Calculated properties

RbCsTe₂ in Pmc2₁, biaxial ε∥ = +1%, (001) plane by DD-r2SCANH -> calculated minimum direct band gap 2.523 eV
KCd2InSe4 in I-42m, +3% biaxial strain in the (001) plane, other dimensions held by DFT-PBEsol (remark: doubtful: it relaxed to a cell whose proportions differ from the given one's by over 8%; without LO-TO splitting) -> highest Γ-point phonon frequency 195 cm⁻¹
Ta₄Ti₄SiGe₃ in Amm2, biaxial ε∥ = -2.4%, (100) plane by DFT (r2SCAN) -> atomic volume 16.3 Å3/atom
MoSbAs in C2/m by PET-MAD-S 1.6 (machine-learned potential) -> arithmetic mean of the Voigt and Reuss shear moduli 56.09 GPa, E_Hill 142.8 GPa, Poisson's ratio (Hill) 0.273, polycrystalline longitudinal sound velocity 4.709 km s⁻¹, polycrystalline shear wave velocity 2.631 km s⁻¹, Debye temperature from elastic constants 321.3 K